Formula  Space group  System  Functional  Frequency of the lowest Γ-point optical mode (negative values denote imaginary frequencies) [cm^-1]
tetragonal K2TlTaSe4  No. 121  -  MACE-MPA-0 (machine-learned potential)  23.58
tetragonal Cu2ScGaSe4  No. 121  -  r2SCAN  54.91
TiWV2Ge2  P4mm  -  r2SCAN  95.80
cubic NiSi2 (nickel disilicide)  No. 225  -1% biaxial strain in the (001) plane  MACE-MPA-0 (machine-learned potential)  261.0
tetragonal FePd (iron palladium)  No. 141  +1% biaxial strain in the (001) plane, other dimensions held  PET-OMat-S (machine-learned potential)  146.8
tetragonal LaRu2Ga2C  No. 123  -  HSE06  117.2
Hf2SiN  Immm  -  PBEsol  -65.23
orthorhombic LaPdPt4  No. 65  on the lattice of LaPdNi4  r2SCAN  -85.87